## [Ni(C2H8N2)(H2O)4]²⁺ complex in water, octahedral, triplet, ligand bound by 2 amine N; ligand, in any protonation state: ethylenediamine
ωB97M-V/SMD//B3LYP-D4 with no outer waters results
Wiberg bond order from Ni to the ligand's amine N: 0.24
Wiberg bond order from Ni to water: 0.15